Calculated properties

With r²SCAN+rVV10, we obtain for C10H6Br2Cl2CuF2N2 (P21/c) an electrons per atom (filled shells, F 2p) of 5.2 and a band centre from the valence band top (filled shells, F 2p) of -6.53 eV. With r²SCAN+U, we obtain for monoclinic CoNa2O3 (C2/m) an electrons per atom (filled shells, Co 3d) of 6.9, a band centre from the valence band top (filled shells, Co 3d) of -3.33 eV, an electrons per atom (filled shells, O 2p) of 5.0 and a band centre from the valence band top (filled shells, O 2p) of -2.47 eV. Calculations on tetragonal Pt8Mn2P (P4/mmm) with DFT (r2SCAN) yield an electrons per atom (filled shells, Mn 3d) of 5.5, a band centre from the Fermi level (filled shells, Mn 3d) of -2.87 eV, an electrons per atom (filled shells, Pt 5d) of 9.0, a band centre from the Fermi level (filled shells, Pt 5d) of -3.51 eV, an electrons per atom (filled shells, P 3p) of 3.5 and a band centre from the Fermi level (filled shells, P 3p) of -6.34 eV. Calculations on orthorhombic FeTbO3 (Pnma) with r²SCAN+U yield an electrons per atom (filled shells, Tb 5d) of 1.2, a band centre from the valence band top (filled shells, Tb 5d) of -3.11 eV, an electrons per atom (filled shells, Fe 3d) of 5.7, a band centre from the valence band top (filled shells, Fe 3d) of -5.45 eV, an electrons per atom (filled shells, O 2p) of 5.0 and a band centre from the valence band top (filled shells, O 2p) of -2.50 eV. Calculations on monoclinic Bi2MoS (C2/m) with r²SCAN+rVV10 yield an electrons per atom (filled shells, S 3p) of 4.3 and a band centre from the Fermi level (filled shells, S 3p) of -4.63 eV. Calculations on triclinic C16H20Cl2FeMnN6O2 (P-1) with r²SCAN+rVV10 yield an electrons per atom (filled shells, Mn 3d) of 5.2, a band centre from the valence band top (filled shells, Mn 3d) of -1.86 eV, an electrons per atom (filled shells, Fe 3d) of 6.7, a band centre from the valence band top (filled shells, Fe 3d) of -0.89 eV, an electrons per atom (filled shells, C 2p) of 2.7 and a band centre from the valence band top (filled shells, C 2p) of -6.01 eV. With DFT (r2SCAN), we obtain for monoclinic CuSc8Te3 (Pm) an electrons per atom (filled shells, Te 5p) of 4.6 and a band centre from the Fermi level (filled shells, Te 5p) of -4.39 eV. Calculations on C16H24O6 (P-1) with r²SCAN+rVV10 yield an electrons per atom (filled shells, C 2p) of 2.8, a band centre from the valence band top (filled shells, C 2p) of -4.82 eV, an electrons per atom (filled shells, H 1s) of 0.7, a band centre from the valence band top (filled shells, H 1s) of -4.95 eV, an electrons per atom (filled shells, O 2p) of 4.5 and a band centre from the valence band top (filled shells, O 2p) of -4.36 eV. Calculations on cubic AmFeBaNaO6 (F-43m) with r²SCAN+U yield an electrons per atom (filled shells, Am 5f) of 5.8, a band centre from the valence band top (filled shells, Am 5f) of -1.81 eV, an electrons per atom (filled shells, O 2p) of 4.9 and a band centre from the valence band top (filled shells, O 2p) of -2.41 eV. Calculations on NaVSe2 (R-3m) with DFT (r2SCAN) yield an electrons per atom (filled shells, V 3d) of 3.6, a band centre from the Fermi level (filled shells, V 3d) of -1.81 eV, an electrons per atom (filled shells, Se 4p) of 4.9 and a band centre from the Fermi level (filled shells, Se 4p) of -2.94 eV. With r²SCAN+rVV10, we obtain for Fr2PaCl6 (P-3m1) an electrons per atom (filled shells, Pa 6d) of 2.2, an electrons per atom (filled shells, Pa 5f) of 1.8, a band centre from the valence band top (filled shells, Pa 5f) of -1.65 eV, an electrons per atom (filled shells, Cl 3p) of 5.4 and a band centre from the valence band top (filled shells, Cl 3p) of -4.05 eV. Calculations on monoclinic Y3La2N4 (C2/m) with DFT (r2SCAN) yield an electrons per atom (filled shells, N 2p) of 4.1 and a band centre from the Fermi level (filled shells, N 2p) of -3.17 eV. Calculations on tetragonal Ir3NiSc4 (I4/mmm) with DFT (r2SCAN) yield an electrons per atom (filled shells, Sc 3d) of 1.9, a band centre from the Fermi level (filled shells, Sc 3d) of -2.84 eV, an electrons per atom (filled shells, Ni 3d) of 8.9, a band centre from the Fermi level (filled shells, Ni 3d) of -1.98 eV, an electrons per atom (filled shells, Ir 5d) of 8.1 and a band centre from the Fermi level (filled shells, Ir 5d) of -3.13 eV. With DFT (r2SCAN), we obtain for Ti2VSb (P42/mmc) an electrons per atom (filled shells, Ti 3d) of 3.1, a band centre from the Fermi level (filled shells, Ti 3d) of -1.42 eV, an electrons per atom (filled shells, V 3d) of 4.0, a band centre from the Fermi level (filled shells, V 3d) of -1.51 eV, an electrons per atom (filled shells, Sb 5s) of 1.5 and a band centre from the Fermi level (filled shells, Sb 5s) of -10.77 eV. With DFT (r2SCAN), we obtain for Cs2BaZn3F12 (R-3m) an electrons per atom (filled shells, F 2p) of 5.7 and a band centre from the Fermi level (filled shells, F 2p) of -2.15 eV. With DFT (r2SCAN), we obtain for tetragonal Au2Pd5La (I4/mmm) an electrons per atom (filled shells, La 5d) of 2.1, a band centre from the Fermi level (filled shells, La 5d) of -2.86 eV, an electrons per atom (filled shells, La 4f) of 0.3, a band centre from the Fermi level (filled shells, La 4f) of -2.14 eV, an electrons per atom (filled shells, Pd 4d) of 9.4 and a band centre from the Fermi level (filled shells, Pd 4d) of -2.33 eV.